DFT results

HfPt2S2Se4 (P3m1) by rVV10 → lowest zone-centre optic mode frequency (negative when imaginary) 22.01 cm^-1
CaAuAg (Imma) by DFT (PBEsol) → electrical resistivity at 300 K 17 uOhm cm
BaY (Cmmm) by hybrid DFT (HSE06) → formation energy from the elements 0.3 eV/atom
Ru₄RhAl₅ (P4/m) by hybrid DFT (HSE06) → N(E) within ~0.2 eV of EF 0.498 states/eV per atom
Sr₂ZrTiO₆ (Pm) by MACE-MPA-0 (machine-learned potential) → volume per atom 18 Å³/atom
NaAg₂ScCl₆ (R3̄) by r2SCAN+D3(BJ)-ATM → maximum zone-centre phonon frequency ω_max of the modelled cell 290.1 cm^-1, energy relative to the composition-weighted average of Na₃ScCl₆ and Ag₃ScCl₆ in their R3̄ forms -2.991 meV/atom
GeSi₃O₈ (Pmmm) by PET-OMAD-S (machine-learned potential) → G_Hill 184.0 GPa, Young's modulus (Voigt–Reuss–Hill average) 449.6 GPa, VRH Poisson's ratio 0.222, longitudinal sound speed in the polycrystalline material 10.38 km s⁻¹, polycrystalline shear wave velocity 6.205 km s⁻¹, Debye temperature from elastic constants 1012 K
CrF₆ (R3̄), under an applied pressure of 4 GPa by rVV10 (remark: without LO-TO splitting) → top zone-centre optical mode 680 cm^-1
In₇As₅Sb₂ (I4̄m2) by AM05 → formation energy from the elements -0.2 eV/atom
Cd₃Hg₃Se₂Te₄ (Cm), -1.2% strain applied along the [010] axis by hybrid DFT (HSE06) → calculated smallest valence-to-conduction band gap at the same k-point 0.593 eV
Ga₅Sb₃Se₃ (Pmm2) by DFT (PBEsol) → G_Hill 18.61 GPa, Young's modulus (Voigt–Reuss–Hill average) 47.30 GPa, VRH Poisson's ratio 0.271, longitudinal sound speed in the polycrystalline material 3.377 km s⁻¹, polycrystalline shear wave velocity 1.894 km s⁻¹, Debye temperature from elastic constants 207.5 K
LiLaS₂ (I4₁/amd) by DFT (PBEsol) (remark: without LO-TO splitting) → top zone-centre optical mode 253 cm^-1
Ge₂Sn₂S₃Se (R3m) by DFT (PBEsol) → elastic modulus C44 25.14 GPa, VRH Poisson's ratio 0.294, longitudinal sound speed in the polycrystalline material 3.918 km s⁻¹, polycrystalline shear wave velocity 2.115 km s⁻¹, Debye temperature from elastic constants 250.4 K
GeSi3 (Cmcm) by DFT (r2SCAN) → calculated smallest valence-to-conduction band gap at the same k-point 0.761 eV
Co₂NiCu₃Sn₆ (R3̄), under an applied pressure of 16 GPa by DFT (PBEsol) → lowest zone-centre optic mode frequency (negative when imaginary) 81.02 cm^-1
rutile GeO₂ (P4₂/mnm), +2.4% strain applied along the [110] axis by PBEsol on HSE06 bands + SOC → directionally averaged electron mobility at 300 K 372.7 cm2/V·s, electron mobility parallel to the applied stress at 300 K 325.4 cm2/V·s, electron mobility μe at 300 K averaged over directions normal to the stress axis 396.3 cm2/V·s
HfSn3SSe7 (P3m1), -2.4% biaxial strain in the (0001) plane by r2SCAN+D3(BJ) → volume per atom 25 Å³/atom
ScAl₅N₆ (P4̄m2), -1.6% isotropic strain within the (110) plane by GW (G0W0 from r2SCAN) (remark: doubtful: the result may have an error that comes from the set-up or the analysis) → calculated smallest valence-to-conduction band gap at the same k-point 4.187 eV
TiTaNbMo₃ (Cmm2) by hybrid DFT (HSE06) → formation energy from the elements -0.1 eV/atom
Mg₃Te₂S (Cc) by DFT (r2SCAN) → shortest bond length from Te to its first coordination sphere 2.776 Å, longest Te bond length in the first coordination shell 2.810 Å
La2PTe (R-3m) by hybrid DFT (HSE06) → volume per atom 30 Å³/atom
CdHgZn2Te4 (P-42m) by evGW0@r2SCAN → calculated smallest valence-to-conduction band gap at the same k-point 1.332 eV
SnGe₃O₄ (P1), +1.5% isotropic strain within the (001) plane by DD-r2SCANH → calculated smallest valence-to-conduction band gap at the same k-point 3.022 eV
CuIrNi₂Al₄ (Pmm2) by DFT (PBEsol) → calculated band gap 0.0 eV